Computed values

1. MoNb2CN2 (space group I4/mmm): WC density of states N(E) averaged over approximately EF ± 0.2 eV 0.557 states/eV per atom
2. Zn4CdMgO6 (space group P3m1): r²SCAN+D3(BJ) volume 12 A^3/atom
3. In3ZrHf2Mg6 (space group C2/m), at 8 GPa: DFT (r2SCAN) density of states N(E) averaged over approximately EF ± 0.4 eV 0.386 states/eV per atom
4. molybdenum(IV) sulfide (space group R-3m), on the lattice of HfS2: rVV10+SOC (remark: doubtful) net magnetic moment μ 0.3 μB per atom